the monoclinic AlTiTe3Cl (001) surface [Pm] was studied in r²SCAN+D4, where its surface energy γ equals 0.1 J m⁻².

the monoclinic CuNi2(PO4)2 (011) surface [P21/c] was studied in r²SCAN+U+rVV10, where its surface energy γ equals 0.9 J m⁻².